DFT-r2SCAN run on MgNb3Ru4 (I4/mmm) finished: interband ε2 averaged over 800–2500 nm = 36
DFT-r2SCAN run on AlCuPd₄ (C2/m, No. 12) finished: interband ε2 averaged over 800–2500 nm = 27
DFT-r2SCAN run on V2Ga5 (P4/mbm) finished: interband ε2 averaged over 800–2500 nm = 31
DFT-r2SCAN run on NbZrGe (P4/nmm, No. 129) finished: interband ε2 averaged over 800–2500 nm = 33